Computed values

* ScBiTe3 (space group R3m), sheet, 2 layers: PET-OMAD-S+D3(BJ) (machine-learned potential) energy of cleavage 0.9 J/m2
* monoclinic ordered PtS₁.₅Se₀.₅ (space group No. 10), 2D sheet, 1 ML: rVV10 energy of cleavage 0.5 J/m2
* monoclinic NbS₂Se₂W (space group No. 12), 2D sheet, 1 ML: r2SCAN+D3(BJ) energy of cleavage 0.5 J/m2
* orthorhombic MgO₈Sn₇ (space group No. 38), 2D sheet, 1 ML: rev-vdW-DF2 energy of cleavage 0.4 J/m2
* monoclinic PtSe₄Zr (space group No. 12), 2D sheet, 1 ML: r2SCAN+D3(BJ) energy of cleavage 0.3 J/m2
* monoclinic Te₆TiZr₂ (space group No. 12), 2D sheet, 1 ML: rVV10 energy of cleavage 0.4 J/m2
* In3SeF7 (space group P3m1), sheet, 2 layers: rVV10 energy of cleavage 0.1 J/m2
* monoclinic Se₅TaTeZr₂ (space group No. 8), 2D sheet, 1 ML: rVV10 energy of cleavage 0.4 J/m2
* brucite-type CoH₂O₂, 2D sheet, 1 ML: rev-vdW-DF2 energy of cleavage 0.5 J/m2
* Mo2SeS3 (space group Pm), sheet, 3 layers: HSE06+D3 energy of cleavage 0.4 J/m2
* rhombohedral BrH₃O (space group No. 160), 2D sheet, 1 ML: r2SCAN+rVV10 energy of cleavage 0.2 J/m2
* orthorhombic AlInS₃ (space group No. 36), 2D sheet, 3 ML: r2SCAN+rVV10 energy of cleavage 0.3 J/m2